1. TaHf₅C₄ in C2/m: DFT (r2SCAN) magnetic moment per atom 0.0 μB/atom
2. KNa2AsO4 in I-42m: DFT (r2SCAN) magnetic moment per atom 0.0 μB/atom